Task: estimate the GGA-PBEsol result for the point defect Pb_Zn in B4 ZnO (charge state q = 0).
Answer: Pb self-force constant along the softest principal axis 11.6 eV/Å², on-site IFC of Pb (intermediate axis) 11.8 eV/Å² and on-site force constant of Pb along the stiffest direction 11.8 eV/Å²

Task: estimate the binary-encounter-Bethe (BEB) theory on G0W0 levels//ωB97X-D3(BJ) result for gaseous MoCl2I (name: dichloroiodomolybdenum) (remark: not checked against measurements).
Answer: total electron impact ionisation cross-section at 70 eV 17.3 Å², total electron impact ionisation cross-section at 100 eV 16.4 Å², total electron impact ionisation cross-section at 200 eV 12.4 Å², total electron impact ionisation cross-section at 500 eV 7.07 Å² and total electron impact ionisation cross-section at 1000 eV 4.23 Å²

Q: What does harmonic transition-state theory on RPBE//rev-vdW-DF2 give for the reaction Ni(dmap)2* → Ni(CH3N(CH3)CH2C(CH3)O)(dmap)* + H* on Al/Ni-terminated NiAl(110) precovered with 4.9 Al(CH3) per nm² (1.64 nm² cell, dmap: 1-dimethylamino-2-propoxide) (remark: close to its periodic image, so may depend on the cell's size; the barrier may be too high, as the path starts above the reactants' lowest state)?
A: The log10(k_rev/s⁻¹) at 300 °C, per site at unit coverages is 13.1.

Task: estimate the HSE result for substitutional F on the O site in amorphous Ga-Zn-O (Ga:Zn = 1:1) (mean over 4 sites with 2 Ga around the defect's anion) (remark: a learned potential made the glass; not checked against measurements; a lower hop is often missed; one hop doesn't show how mobile it is).
Answer: lowest barrier to a single site-to-site hop of F, q = +1 1.43 eV

Q: What does GGA-PBEsol give for the band of the Hf-Cl stretch of Cl bonded to two Hf (one mode per cell) at the reacting site after the step O-H* + HfCl4 → O-HfCl3* + HCl on OH-terminated monoclinic HfO2(001) (7.6 bridging OH nm⁻²) (computational cell 1.1 nm² in area) (remark: not checked against measurements; the product may have lower forms; less sure, as it couples to atoms that were held)?
A: The IR intensity per cell from the dynamic dipole normal to the surface is 0.0 km/mol.

Task: estimate the r²SCAN ΔSCF on r²SCAN+rVV10 geometries result for an O atom (bonded to H and C, and to Si of the surface) of intact adsorbed MeOH on adsorbate-free Si(111) (2×2) surface with adatoms and rest atoms (adsorbed at an areal density of 0.65/nm²) (remark: not checked against measurements; the real surface's full reconstruction is left out; less sure, as electrons probably drifted into a level that the hole pulls down).
Answer: O 1s XPS chemical shift referenced to gaseous methanol (O bonded to H and C) 0.81 eV and final-state (screening) part of the O 1s shift (relative to O bonded to H and C in gaseous MeOH) -3.02 eV

Q: What does PBE0-D3(BJ)//ωB97X-D3(BJ) give for the gas-phase protolysis MoCp2Cl2 + HI → MoCpCl2I + CpH (remark: the same calculation in ωB97M-V missed its lab check on activation energies)?
A: The H(TS) − ΣH(isolated starting reactants) at 298 K for step 2 of 2 on the singlet path is 107.2 kJ mol⁻¹.

Q: What does r²SCAN give for an In atom (bonded to 6 O; to 7 O without the defect; 2.53 Å from the defect) at an O vacancy (charge 0; the missing O was bonded to 2 In and 2 Ga; nearest metals Ga at 1.5 Å, Ga at 1.7 Å, In at 2.5 Å, In at 2.7 Å and In at 3.6 Å) in In-Ga-O in the amorphous phase (In:Ga at. ratio 3:1) (remark: such values missed their lab check, which had only other elements; a learned potential made the glass)?
A: The indium-115 quadrupolar coupling C_Q is 225 MHz and the η_Q is 0.36.